First-principles data

crystal & space group & system & theory & remark & hole mass in HSE06, in the heaviest direction [mₑ] \\
\hline
AgGaSi3H2Br2Cl & P-1, No. 2 & - & HSE06 hybrid DFT & or more & 50 \\
ZnGa2P2S & Pmn2_1, No. 31 & carriers: holes & HSE06 hybrid DFT & or more & 50 \\
Be2Ga5P5Se2 & Pmn2_1, No. 31 & - & HSE06 hybrid DFT & or more & 50 \\